First-principles data

Formula & Case & Theory & Mean polar displacement of the anions from their fluorite sites [Å] \\
\hline
polar Pca2₁ Hf0.5Zr0.5O2 containing Y on 12.5% of cation sites together with compensating O-site vacancies on 3.12% of O sites & (001) film at +2% biaxial strain, one quasi-random Hf14Zr14Y4O62 cell & r²SCAN+rVV10 & 0.229 \\